Computed values

We ran r²SCAN on FeMn₂Nb₃Ru₆ (space group Immm) and found that its mass density is 9.890 g/cm³, its average nearest-neighbor distance ⟨dNN⟩ is 2.657 Å, its cell length a is 4.364 Å, its b lattice parameter is 6.175 Å, its c-axis length is 13.09 Å and its average distance from Fe to its 8 nearest neighbors is 2.649 Å.
We ran GGA-PBEsol on AsNi₅Si (space group P4/mmm) (uniaxially strained by +1% along [001]) and found that its V/N is 11.5 A^3/atom.
We ran vdW-DF2 on Ba₃NPt (space group Pm3̄m) and found that its computed VBM–CBM gap is 0.00 eV.
We ran HSE12s on AlPtW₆ (space group Pm3̄) and found that its V/N is 15.3 A^3/atom.
We ran r²SCAN+D3(BJ) on SSe₂ (space group C2) (+0.5% (010) biaxial strain) (remark: doubtful: it relaxed to a cell whose proportions differ from the given one's by over 8%) and found that its softest optical mode frequency at q = 0 (negative if unstable) is 109.4 cm-1.
When LaLuS₂ (space group R3m) is calculated with GGA-PBEsol (remark: without LO-TO splitting), the highest-frequency Γ mode without LO–TO splitting is 306 cm-1.
When AuCsHgTe₂ (space group Cmme) is calculated with LDA (remark: doubtful: it includes the strain energy of another functional's geometry), the E_f is -0.39 eV per atom.
We ran r²SCAN on La₂O₇Si₂ (space group C2/m) and found that its static dielectric constant is 10.6.
We ran GGA-PBEsol on K₂PbSb₂Sn (space group P3m1) (at the lattice parameters of K₂PbSnAs₂) (remark: without LO-TO splitting) and found that its highest-frequency Γ mode without LO–TO splitting is 195 cm-1.
When O₈Sn₃Ti (space group C222) is calculated with r²SCAN, the highest Gamma-point phonon wavenumber of the calculated cell is 789.4 cm-1 and the energy of mixing ΔE_mix (reference states: TiO₂ and SnO₂, both in space group I41/amd) is 17.18 meV/atom.
When BaCaMo₄O₈ (space group Amm2) (uniaxially strained by +1.2% along [001]) is calculated with MS-B86bl, the DOS near EF (about ±0.4 eV) is 0.306 states/eV per atom.
When zinc-blende MgSe is calculated with GGA-PBEsol, the computed minimum vertical band gap is 2.524 eV. Measurements on it find a band gap of 4.05 eV (zinc blende, 300 K).
We ran GGA-PBEsol on AuO₄Sb (space group I4̄) (remark: doubtful: two programs disagree under PBEsol) and found that its E_f is -0.67 eV per atom.
When PSc₄Se₃ (space group Pm3̄m) (+2% biaxial strain parallel to (111), zero out-of-plane strain) is calculated with r²SCAN (remark: without LO-TO splitting), the highest-frequency Γ mode without LO–TO splitting is 264 cm-1.
We ran HISS on Co₂Ge₂Pb (space group P3̄m1) and found that its V/N is 15.6 A^3/atom.
We ran LDA on Al₂As₂GaP (space group I4̄m2) and found that its Voigt–Reuss–Hill shear modulus is 44.23 GPa, its Young's modulus (Voigt–Reuss–Hill average) is 112.2 GPa, its elastic constant C11 is 149.1 GPa, its elastic constant C12 is 33.70 GPa and its elastic constant C13 is 60.61 GPa.